Computed values

Within r2SCAN, Th4AsP3 (Im-3m) is found to have a N(E) within ~0.4 eV of EF of 0.670 states/eV per atom, an isotropic shear modulus μ (Hill approximation) of 38.73 GPa, a Young's modulus (Voigt–Reuss–Hill average) of 103.7 GPa, a mixing enthalpy with respect to Pm-3m ThP and Pm-3m ThAs of 8.579 meV/atom, a Poisson's ratio νH in the Hill approximation of 0.339 and a polycrystalline longitudinal elastic wave velocity vl of 4.010 km s⁻¹.

Experiment gives ZrTe (P63/mmc) a = 3.953, c = 6.647 Å (NiAs type, 298 K). Within PBEsol, NiAs-type zirconium monotelluride is found to have an a of 3.698 Å and a unit cell dimension c of 7.857 Å.

The (11-20) surface of SrGa2H2 (P-3m1) (6.7 Å film) was studied in PBE, where its film thickness (nucleus to nucleus) equals 4.516 Å and its separation of the closest pair of atoms equals 1.737 Å.

Within PBE, the (11-20) surface of Mg2PCl (P-6m2) (11.2 Å film) (remark: doubtful: it includes the strain energy of another functional's geometry) is found to have a surface formation energy of 0.25 J/m².

a (11-20)-oriented trigonal PtSeTe surface (P3m1) (9.8 Å film) was studied in PBE, where its vacuum work function equals 4.69 eV.

Within PBEsol, C substituting for P in InGaPAs (Pmm2) (1 in 8) is found to have a computed largest energy gap near the Fermi level of 0.230 eV and a computed ε(lowest unoccupied) − ε(highest occupied) of 0.000 eV.

Within PBE+rVV10L, tetragonal ZnNiCaP2 (I-4m2) is found to have a computed VBM–CBM gap of 0.00 eV.

Within PBEsol, trigonal ordered Si0.25Ge0.75 (P3m1) is found to have a formation energy per atom of 0.03 eV/atom.